{"formula": "rutile GeO2", "sg": "P42/mnm, tetragonal", "case": "Mn_i diffusion, charge state +3, unpaired electrons: 4", "xc": "DFT-HSE06", "migration barrier (along [0 0 1]) [eV]": 0.63}
{"formula": "1T-SnS2", "case": "S vacancy migration, ion charge: -2, path: the easiest", "xc": "HSE06 on a learned potential's paths", "migration barrier [eV]": 1.19}
{"formula": "θ-Al2O3", "sg": "C2/m, monoclinic", "case": "diffusion of the C_O-V_O complex, charge state 0", "xc": "DFT-r2SCAN", "remark": "r2SCAN's barrier changed by +0.39 eV from the smaller supercell to the larger, so it may not be converged in the cell's size", "migration barrier (along [0 1 0]) [eV]": 3.39, "upper bound on the migration barrier (within the (1 0 0) plane) [eV]": 3.86, "upper bound on the migration barrier (in all three dimensions) [eV]": 4.94}
{"formula": "ordered Mg0.5Cd0.5Te", "sg": "Pmc21, orthorhombic", "case": "Te_i diffusion, path: the easiest", "xc": "HSE06 on a learned potential's paths", "migration barrier [eV]": 0.27}
{"formula": "ZnO", "case": "diffusion of the Si_Zn-V_Zn complex, charge state 0", "xc": "DFT-r2SCAN", "migration barrier (within the (0 0 1) plane) [eV]": 2.50, "upper bound on the migration barrier (in all three dimensions) [eV]": 3.02}
{"formula": "rhombohedral AlLaO3", "sg": "R-3c, rhombohedral", "case": "W_i diffusion, charge state +2, unpaired electrons: 2", "xc": "DFT-r2SCAN", "remark": "If the spin changes on the way, to 0 unpaired electrons, the barrier in r2SCAN could be as low as 1.05 eV, or lower if opposite spins part; If the spin changes on the way, to 0 unpaired electrons, the barrier in HSE06 could be as low as 1.02 eV, or lower if opposite spins part", "migration barrier (along [1 2 -1]) [eV]": 1.50, "upper bound on the migration barrier (in all three dimensions) [eV]": 1.59}
{"formula": "chalcopyrite SnCdP2", "sg": "I-42d, tetragonal", "case": "Cd_i diffusion, ion charge: 2, path: the easiest", "xc": "r2SCAN+rVV10 on a learned potential's paths", "migration barrier [eV]": 0.36}
{"formula": "MgO", "case": "P_i diffusion, charge state -1", "xc": "DFT-r2SCAN", "remark": "this method missed its lab check", "migration barrier (in all three dimensions) [eV]": 1.27}